triclinic yttrium tungstate (P-1) (compare: structure) was studied in LDA against the same structure relaxed again, where its energy in LDA above the lower structure in its try's report equals 62 meV per atom.

Within LDA against the same structure relaxed again, triclinic niobyl arsenate (P-1) (compare: structure) is found to have an energy in LDA above the lower structure in its try's report of 13 meV per atom.